Task: estimate the a collision-limit estimate on ωB97M-V//PBE0-D3(BJ) result for the gas-phase reaction GeF3Cl → GeF3 + Cl (remark: not checked against measurements).
Answer: log₁₀ of the upper-bound high-pressure-limit rate coefficient in s⁻¹ at 200 °C -25.6, log₁₀ of the upper-bound high-pressure-limit rate coefficient in s⁻¹ at 300 °C -18.1 and log₁₀ of the upper-bound high-pressure-limit rate coefficient in s⁻¹ at 400 °C -12.9

Task: estimate the r2SCAN meta-GGA result for a N dopant on an O site (NO) in alpha-niobium dioxide (I4₁/a, no. 88) (Wyckoff position 16f, coordinated by 3 Nb at 2.08 Å on average) (remark: this charge state isn't settled).
Answer: shortest N–Nb bond length, q = +1 1.90 angstrom, N dopant offset from the lattice site at q = +1 0.06 angstrom, shortest N–Nb bond length, q = 0 1.95 angstrom, N dopant offset from the lattice site at q = 0 0.22 angstrom, shortest N–Nb bond length, q = -1 1.90 angstrom and N dopant offset from the lattice site at q = -1 0.09 angstrom

Task: estimate the LAK on r2SCAN geometries result for an O atom (bonded to 4 In; 3.60 Å from the defect) at interstitial H (charge +1; as a hydroxyl; nearest metals Zn at 2.5 Å, In at 2.5 Å, In at 2.6 Å, Ga at 2.7 Å and In at 3.1 Å) in amorphous In-Ga-Zn oxide (In:Ga:Zn = 2:1:1) (remark: such values missed their lab check; a learned potential made the glass; the sign means little, as η is near 1).
Answer: ¹⁷O quadrupolar coupling constant C_Q -2.25 MHz

Task: estimate the DD-r2SCAN result for a C vacancy paired with a Ti dopant on a Si site (VC–TiSi) in 4H-silicon carbide (C_h–Si_k site pair, total magnetization 0 μ_B (q = +2) and 1 μ_B (q = +1)) (remark: such barriers missed their lab check, and real ones can be far lower).
Answer: Marcus-theory energy barrier to electron capture, initial charge +2 2.44 eV, classical hole capture barrier at charge +1 from the configuration coordinate diagram 0.16 eV and activation barrier for capture of a hole at charge +1, Marcus model 0.15 eV

Q: What does r2SCAN meta-GGA give for a Zn vacancy paired with a Si dopant on a Ga site (VZn–SiGa) in IGZO (InGaZnO₄) (P2/m, no. 10) (ordered rows of gallium and zinc, defect charge -1)?
A: The Bader effective charge of an individual O atom at a distance of 3.1 Å from the defect center is -1.30 e, the Bader charge of one O atom 3.2 Å from the defect center (lower value of the 2 types at that distance) is -1.51 e, the net Bader charge of one oxygen atom located 3.2 Å from the center of the defect, for the higher-valued of 2 kinds of site there is -1.29 e, the Bader effective charge of an individual O atom at a distance of 3.6 Å from the defect center is -1.27 e, the Bader effective charge of an individual Ga atom at a distance of 3.6 Å from the defect center is 1.93 e and the Bader effective charge of an individual Ga atom at a distance of 4.3 Å from the defect center is 1.94 e.

Q: What does CCSD(T)//ωB97X-D3(BJ) give for gaseous Se(SMe)2 (name: bis(methanethiolato)selenium) (remark: not checked against measurements)?
A: The vertical IE is 8.63 eV, the AIE is 8.09 eV, the AEA is 0.79 eV and the anion vertical detachment energy is 1.94 eV.

Task: estimate the r2SCAN molecular dynamics result for the recoil ejection of N from the surface of pristine NbN(100) (N knocked outward at 0° to the surface normal, no atom higher, 5 N-Nb bonds to the substrate, 0.78 nm² supercell at 0 K) (remark: not checked against measurements; from the kinematics of one elastic head-on hit from behind, so not a sputtering threshold).
Answer: incident He ion energy Ei at which T_max reaches the recoil threshold 11.2 eV, incident Ne ion energy Ei at which T_max reaches the recoil threshold 7.98 eV, incident Ar ion energy Ei at which T_max reaches the recoil threshold 10.0 eV, incident Kr ion energy Ei at which T_max reaches the recoil threshold 15.7 eV, incident Xe ion energy Ei at which T_max reaches the recoil threshold 22.2 eV and electron beam energy at the knock-on threshold 47.1 keV

Task: estimate the HSE06 hybrid DFT result for a lateral Te divacancy within one Te sublayer of unsupported monolayer 2H-WTe₂ (remark: such sites, shapes and spins missed their lab check).
Answer: total magnetic moment (spin only) in charge state +1 1 μ_B, total magnetic moment (spin only) in charge state 0 0.0 μ_B, total magnetic moment (spin only) in charge state -1 1 μ_B and total magnetic moment (spin only) in charge state -2 0.0 μ_B

Q: What does HSE06 on r2SCAN geometries give for an O atom (bonded to 1 In and 2 Ga; to 2 In and 2 Ga without the defect; 3.88 Å from the defect) at interstitial H (charge -1; as a hydroxyl; nearest metals Ga at 2.4 Å, Ga at 2.5 Å, Ga at 2.5 Å, Ga at 2.8 Å and In at 2.9 Å) in a-In-Ga-O (cation ratio In:Ga = 1:1) (remark: such values missed their lab check; a learned potential made the glass; it may ionize in a larger cell; metals trap two of the electrons, and in HSE06 such forms are almost never as stable as charge +1; includes a lasting rearrangement of the glass)?
A: The ¹⁷O quadrupolar coupling constant C_Q is 4.53 MHz.

Task: estimate the ωB97M-V//ωB97X-D3(BJ) result for the gas-phase ion-pair formation e⁻ + SiMe2(NH2) → SiMe2⁺ + NH2⁻ + e⁻ (remark: not checked against measurements).
Answer: thermodynamic energy threshold E_thr at 0 K 10.40 eV

Task: estimate the LAK on r2SCAN geometries result for an O atom (bonded to 4 Zn; 3.74 Å from the defect) at an O vacancy (charge +2; the missing O was bonded to 2 Ga and 1 Zn; nearest metals Zn at 2.6 Å, Ga at 3.0 Å, Zn at 3.1 Å, Ga at 3.1 Å and In at 3.1 Å) in a-InGaZnO (In:Ga:Zn = 1:1:4) (remark: such values missed their lab check; a learned potential made the glass; includes a lasting rearrangement of the glass).
Answer: ¹⁷O quadrupolar coupling constant C_Q -1.43 MHz

Q: What does DFT (PBEsol) give for the clean GaAs(110) surface with an adsorbed Cu_3 cluster (lowest-energy isomer identified, without surface reaction) (remark: the same calculation in r2SCAN+rVV10 missed its lab check; an atom lies within the surface)?
A: The island binding energy per atom with respect to well-separated adatoms (> 0 if bound) is 0.54 eV, the ΔE for detaching one adatom to infinite separation on the surface is 0.54 eV, the E/atom above the bulk metal is 1.03 eV and the binding energy per atom relative to free atoms (positive = bound) is 3.05 eV.

Task: estimate the a collision-limit estimate on CCSD(T)//PBE0-D3(BJ) result for the gas-phase reaction LaCp2(vinyl) → LaCp2 + vinyl (remark: not checked against measurements; a large T1 diagnostic).
Answer: log₁₀ of the upper-bound high-pressure-limit rate coefficient in s⁻¹ at 200 °C -18.7, log₁₀ of the upper-bound high-pressure-limit rate coefficient in s⁻¹ at 300 °C -12.2 and log₁₀ of the upper-bound high-pressure-limit rate coefficient in s⁻¹ at 400 °C -7.7

Task: estimate the transition-state theory on HSE06-D3(BJ)//r2SCAN+rVV10 result for (cyclopentadienyl)tris(dimethylamido)hafnium adsorbed on a full inhibitor layer of butanoic acid (bound by nPrCOOH + OH* → C4H7O2* + H2O; 3.4 per nm²), less one molecule per cell, on a-SiO₂ slab with 4.1 surface OH per nm² (10 Pa gas pressure, 1.45 nm² cell) (remark: not checked against measurements; one patch of a glass that a learned potential made; the slab has a lower form; with estimated vibrations).
Answer: log10(θ) at adsorption-desorption equilibrium for the intact molecule, 250 °C, reactions ignored -4.5

Task: estimate the HSE06+rVV10 on r2SCAN+rVV10 geometries result for single Pt atom on S-deficient freestanding monolayer 1T-SnS₂, one S atom removed from the top surface (remark: not checked against measurements; from below, a trap on the path costs more to leave).
Answer: permeation barrier through the sheet from the upper side, relative to the adsorption site where the atom lands 1.59 eV and ΔE‡ for upward passage through the sheet, relative to the landing site on the lower face 1.13 eV

Task: estimate the HISS result for one extra H2O molecule (intact or dissociated into two OH groups) in amorphous In-Ga-Zn-O (In:Ga:Zn = 3:1:2) (at a site beside a void where it rests at charge 0 as two hydroxyls, with O bonded to Zn at 1.97 Å, Zn at 2.04 Å, In at 2.34 Å, and O bonded to Zn at 1.95 Å, Zn at 2.16 Å, In at 2.28 Å) (remark: a learned potential made the glass; not checked against measurements, and a related check on crystals missed; one site in one model; includes a lasting rearrangement of the glass).
Answer: energy difference ΔE (two hydroxyls minus intact molecule) -0.05 eV

Q: What does HSE06 hybrid DFT give for a Ti dopant on a Hf site (TiHf) in HZO (HfZrO₄) (Pc, no. 7) (polar orthorhombic phase, Hf and Zr in alternate (001) planes, charge +2, spin 1, about C1 symmetry, nucleus: Ti with 7 O at 1.90 to 2.21 Å, part of the defect, 2.21 Å from the atom with the most spin) (remark: transition-metal guests' couplings missed their lab check; a lower, rearranged state exists; the orbital term is left out, and may be large)?
A: The axial component of the ⁴⁷Ti hyperfine tensor, (A∥ − a_iso)/2 is 0.11 MHz.

Task: estimate the HSE06 hybrid DFT result for Al₀.₆₇Sc₀.₃₃N (wurtzite), Ga content 33.3% of cation sites (0 GPa, Sc₁₆Al₁₆Ga₁₆N₄₈ quasirandom supercell, single configuration, one polar domain) (remark: the same calculation in r2SCAN+rVV10 missed its lab check).
Answer: piezoelectric modulus d33 15.4 pm/V, piezoelectric modulus d31 -5.8 pm/V, piezoelectric modulus d15 -2.7 pm/V and effective piezoelectric coefficient d33,f of a clamped film along c 8.93 pm/V

Task: estimate the r2SCAN meta-GGA result for an In atom (bonded to 6 O at 2.07 to 2.44 Å) in a-InGaZnO (In:Ga:Zn = 2:2:1) (melt-quench model no. 4, without defects) (remark: such values missed their lab check, which had only other elements; a learned potential made the glass).
Answer: ¹¹⁵In quadrupolar coupling constant C_Q 376 MHz and ηQ 0.18

Q: What does DD-PBE0 on HSE06 geometries give for a H interstitial defect paired with an Al dopant on a Si site (Hᵢ–Al_Si) in β-silicon nitride (charge -1, spin 1/2, about Cs symmetry, nucleus: N with 2 Si at 1.70 Å and 1 Al at 1.84 Å, 2.37 Å from the atom with the most spin) (remark: this charge is never the stable one)?
A: The isotropic ¹⁴N hfcc is 8.63 MHz, the ¹⁴N anisotropic hyperfine constant b (A∥ = a + 2b) is 3.72 MHz and the integrated spin magnetization in the atom's Voronoi volume is 0.062 electrons.

Q: What does rev-vdW-DF2 give for CH3CCC(CH3)O adsorbed on Al/Rh-terminated RhAl(110) (remark: this method missed its lab check on binding energies)?
A: The harmonic ΔG_ads at 200 °C, 10 Pa is -1.28 eV, the harmonic ΔG_ads at 300 °C, 10 Pa is -0.97 eV and the harmonic ΔG_ads at 400 °C, 10 Pa is -0.66 eV.

Q: What does r2SCAN meta-GGA give for the (310) face of nickel monoaluminide (NiAl) (Pm3̄m, no. 221) (slab thickness 15.4 Å, 1×1 surface unit cell, geometry optimized, interplanar distance at the cut 0.90 Å, mixed Ni/Al termination on both faces, Ni at depth 0.88 Å from the uppermost atom) (remark: r2SCAN probably overstates the clean faces' magnetism)?
A: The z − z_bulk (z along the outward surface normal) is -0.03 angstrom, the in-plane displacement from the bulk position is 0.00 angstrom, the Bader charge is -1.65 e and the nearest Ni–Al separation is 2.388 angstrom.

Task: estimate the HSE06 at r2SCAN's lattice result for an O dopant on a N site paired with a Be dopant on a Ga site (ON–BeGa) in wurtzite gallium nitride (P6₃mc, no. 186) (defect charge 0, point group C3v).
Answer: mean Be–N distance (defect Be to 3 N neighbours) 1.734 angstrom and mean O–Ga distance (defect O to 3 Ga neighbours) 1.948 angstrom

Q: What does r2SCAN meta-GGA give for C on the Si site at the (131) twin boundary in C54 TiSi₂ (1 solute atom per 0.73 nm², axes chosen with a < b < c) (remark: not checked against measurements)?
A: The solute-induced change in the work of separation per solute atom in the Rice-Wang model, lowest-energy site on either fracture surface (negative = embrittling) is -0.30 eV, the change in ideal work of separation per area, solute in its most stable free-surface site on either side is -0.07 J/m2 and the ΔE_seg,surf vs substitutional site in bulk TiSi₂, most stable site on either fracture surface, negative if bound is -1.82 eV.

Q: What does DFT (PBEsol) give for wurtzite GaN doped with Ti (12.5% of cation sites), charge-compensated by cation vacancies (4.17% of cation sites) (stress-free, Ga₄₀Ti₆N₄₈ SQS supercell, one configuration) (remark: not checked against measurements)?
A: The static k value perpendicular to the c-axis at fixed strain is 10.93 and the c-axis static dielectric constant, strain-clamped is 12.18.

Q: What does ωB97M-V//ωB97X-D3(BJ) give for rearranged WOS₂⁺ → WOS + S⁺ (gas phase) (remark: not checked against measurements; a ground state's spin is unsure; spin-contaminated)?
A: The dissociation energy D_0 is 5.78 eV.

Task: estimate the HSE06 on r2SCAN geometries result for an O atom (bonded to 1 In, 2 Ga and 1 Zn; 2.85 Å from the defect) at interstitial H (charge -1; as a hydroxyl; nearest metals Ga at 2.4 Å, Zn at 2.5 Å, Zn at 2.5 Å, In at 2.6 Å and Ga at 2.8 Å) in a-InGaZnO (In:Ga:Zn = 1:2:1) (remark: such values missed their lab check; a learned potential made the glass; metals trap two of the electrons, and in HSE06 such forms are almost never as stable as charge +1; the sign means little, as η is near 1).
Answer: ¹⁷O quadrupolar coupling constant C_Q 3.80 MHz

Q: What does r2SCAN+SOC give for YNi3Ga2 (P6/mmm) (r2SCAN structure)?
A: The specific Sharvin conductance, (0001) plane is 0.836 ×10¹⁵ S/m², the specific Sharvin conductance, (101̄0) plane is 0.255 ×10¹⁵ S/m², the specific Sharvin conductance, (112̄0) plane is 0.251 ×10¹⁵ S/m² and the specific Sharvin conductance, (101̄1) plane is 0.756 ×10¹⁵ S/m².

Q: What does r2SCAN meta-GGA give for an Al dopant on a Ta site (AlTa) in anosovite-type tantalum(V) nitride (Wyckoff position 8f, coordinated by 6 N at 2.09 Å on average)?
A: The Bader charge on Al for defect charge state q = +2 is 2.54 e and the Bader charge on Al for defect charge state q = -2 is 2.54 e.

Q: What does CCSD(T)//PBE0-D3(BJ) give for the gas-phase reaction InH2(NHtBu) → InH2(NH2) + Me2C=CH2 (remark: not checked against measurements)?
A: The enthalpy of reaction at 298 K is 63.7 kJ/mol.

Q: What does ωB97M-V/SMD//B3LYP-D4 give for the aqueous cleavage of the Si-N bond of Si(NH2)2F-NH2 (a cluster model of silicon nitride) by HF with H3O⁺ (3 further explicit waters, etchant at 1 mol/L, its parts already together, an alternative to the lowest path found, associative path) (remark: this method missed its lab check; ωB97M-V's Si-N barriers are far below those from measured etch rates)?
A: The effective activation Gibbs energy at 25 °C (maximum rise above the lowest preceding minimum, reactants included) is 51.9 kJ/mol.

Task: estimate the harmonic transition-state theory on optB88-vdW//rev-vdW-DF2 result for the reaction CHNH2* → CHNH* + H* on Si-terminated TiSi(210) (axes b < c < a) (remark: the same calculation in rev-vdW-DF2 missed its lab check on barriers).
Answer: log10 of the rate constant of the forward reaction in s⁻¹ at 200 °C 1.4, log10 of the rate constant of the forward reaction in s⁻¹ at 300 °C 3.5, log10 of the rate constant of the forward reaction in s⁻¹ at 400 °C 5.0 and log10 of the reverse rate coefficient in s⁻¹ per surface site at 300 °C, for unit coverages of the reacting species 4.6